Simulation summary

[DFT-LDA] stannite copper cadmium germanium selenide, manganese-for-cadmium substitution (Mn_Cd), sublattice concentration 1/4: total magnetization of the cell = 4.925 μB, max. atomic spin moment m_s = 4.080 μB
[hybrid DFT (HSE06)] Mo2SSe2Te, bromine-for-sulfur substitution (Br_S) in a sheet, 16.7% Br doping (remark: doubtful: the cells may be in different spin or electronic states, so their differences needn't come from the stated change): work function Φ = 3.6 eV
[MACE-MPA-0 (machine-learned potential)] BiCaO3(010) surface [P21/c], 12.0 Å thick film: specific surface energy = 0.6 J/m²
[HSE06+D3(BJ)] Cl5IRu2 [Amm2], neutral chlorine vacancy defect (Vac_Cl) (site 1 of 3), 32-atom cell, μ_i = μ_i(pure element) (remark: doubtful: it includes the strain energy of another functional's geometry): formation energy E_f = 2.2 eV
[MS0] Cd2SSe2Zn [Pm]: computed max. energy gap near E_F = 1.141 eV, computed occupied-unoccupied gap = 1.141 eV
[DFT (PBEsol)] Al6As5Sb [Pmm2], silicon-for-aluminum substitution (Si_Al) (site 1 of 4), sublattice concentration 1/12 (remark: doubtful): substitution energy = 1.5 eV
[mBEEF] CoHfSi(100) surface [I4/mmm], 5.5 Å thick film: work function Φ = 4.2 eV
[SevenNet-l3i5 (machine-learned potential)] Mo2NbTaW4 [P-4m2]: bulk modulus K = 272 GPa
[DFT-LDA] Cs4HBr3 [Cmmm], neutral Br vacancy (site 1 of 2), 32-atom cell: total magnetization of the cell = 1.001 μB, max. atomic spin moment m_s = 0.009 μB
[r2SCAN0] O2SrTl2 [R-3m]: computed E_g = 3.4 eV
[DFT (PBEsol)] Cu2SiTe3 [Fdd2], (010) surface, 12.5 Å film: average nearest-neighbor distance ⟨d_NN⟩ = 2.517 Å, slab thickness between the outermost nuclei = 10.53 Å, min. internuclear distance = 2.473 Å
[DFT (r2SCAN)] MgGeAs2 [I-42d]: a-axis lattice constant = 5.962 Å, cell parameter along the c axis = 11.09 Å
[hybrid DFT (HSE06)] O7Sc2V2(010) surface [C2/m], 4.4 Å thick film: max. atomic spin moment m_s = 0.834 μB
[DFT (PBEsol)] IrMg3Zn8 [Cm], neutral zinc vacancy defect (Vac_Zn) (site 3 of 4), 36 atoms per supercell (remark: doubtful: a label or description may not fit the structure that was computed): average DOS within approximately ±0.4 eV of the Fermi level = 0.251 states/eV per atom
[DFT (r2SCAN)] CrRuIrGa, (110) film, about 10 Å thick, with Mn for the outermost Cr (remark: doubtful): work function Φ = 4.6 eV
[DFT (r2SCAN)] CoY2Zn(110) surface [P4/mmm], 4.8 Å thick film: work function Φ = 3.2 eV